| Crystal | Functional | Remark | log10 of the rate constant of the forward reaction in s⁻¹ at 200 °C | log10 of the rate constant of the forward reaction in s⁻¹ at 300 °C | log10 of the rate constant of the forward reaction in s⁻¹ at 400 °C | lg(k_rev/s⁻¹) at 300 °C, site-normalised, unit coverages |
|---|---|---|---|---|---|---|
| cyclo[CCH(O)CH2CH2CHCH]* + * → cyclo[CCH(O)CH2CHCHCH]* + H* over Ru(10-11) | harmonic transition-state theory on rev-vdW-DF2 | this method missed its lab check on barriers | 11.2 | 11.6 | 11.9 | 6.6 |
| decomposition of surface-bound CH3CCHC(CH2)O to surface-bound CH3CCHC(CH)O and hydrogen adatom on Mo(321) | harmonic transition-state theory on optB88-vdW//rev-vdW-DF2 | the same calculation in rev-vdW-DF2 missed its lab check on barriers | 5.1 | 6.5 | 7.5 | 2.6 |